Calculated properties

crystal, space group, case, functional, remark, formation energy E_f [eV]
triclinic WMo9Ge4Si2, "P1, no. 1", "neutral Mo vacancy (site 5 of 8), 32-atom supercell, referenced to the pure elements", DFT (PBEsol), -, 1.61
monoclinic ordered Cd0.2Zn0.8S, "Cm, no. 8", "neutral Cd antisite on the Zn site (site 1 of 4), 30-atom supercell, referenced to the pure elements", PET-OMAD-S (machine-learned potential), -, 0.49
monoclinic Mg4CdZnSe6, "P2/m, no. 10", "neutral Se vacancy (site 4 of 4), 24-atom supercell, referenced to the pure elements", DFT (PBEsol), doubtful, 3.49
trigonal Ta3VCr7Al, "P3m1, no. 156", "neutral Cr vacancy (site 2 of 3), 36-atom supercell, referenced to the pure elements", DFT (r2SCAN), -, 2.78
hexagonal Zr6CoSn2, "P-62m, no. 189", "neutral Zr vacancy (14-fold site), 27-atom supercell, referenced to the pure elements", DFT (PBEsol), -, 3.23
tetragonal LaTa2Ir2, "I4/mmm, no. 139", "neutral La antisite on the Ta site, 25-atom supercell, referenced to the pure elements", optB88-vdW, doubtful: it includes the strain energy of another functional's geometry, 1.60
MgLaNi2Ga2, P-3m1, "neutral Mg-on-Ni antisite, 24-atom cell, from the pure elements", DFT (PBEsol), -, 1.05
tetragonal TaPt6Al, "P4/mmm, no. 123", "neutral Al vacancy, 32-atom supercell, referenced to the pure elements", MS-PBEl, doubtful: it includes the strain energy of another functional's geometry, 3.02
Hf2TiS6, -, "neutral S-on-Hf antisite in a sheet, 36-atom cell, from the pure elements", DFT (PBEsol), -, 5.84
ZrTa3C4, I4/mmm, "neutral Zr-on-Ta antisite (site 2 of 2), 40-atom cell, from the pure elements", OFR2, doubtful: it includes the strain energy of another functional's geometry, -0.92
orthorhombic arsenic monosulfide, "P212121, no. 19", "neutral S self-interstitial, in the arsenic-rich limit, using a cell of 32 atoms", PET-OMat-S+D3(BJ) (machine-learned potential), -, -0.09
monoclinic Pt3TeS2Se3, "Cm, no. 8", "neutral S vacancy (site 2 of 2), 27-atom supercell, referenced to the pure elements", rVV10, -, 1.59
rhombohedral Ba2Mg3Al, "R-3m, no. 166", "neutral Al vacancy, 24-atom supercell, referenced to the pure elements", DFT-LDA, doubtful: it includes the strain energy of another functional's geometry, 1.24
rhombohedral Fe7Ni, "R-3m, no. 166", "neutral Fe vacancy (site 2 of 4), in the iron-rich limit, using a cell of 32 atoms", WC, doubtful: it includes the strain energy of another functional's geometry, 2.05
orthorhombic Mg3Au2Zn2, "Cmmm, no. 65", "neutral Au antisite on the Zn site, 28-atom supercell, referenced to the pure elements", r2SCAN+D4, -, -0.77
tetragonal PdCu2In, "P4/mmm, no. 123", "neutral Cu vacancy, 32-atom supercell, referenced to the pure elements", TM, doubtful: it includes the strain energy of another functional's geometry, 0.81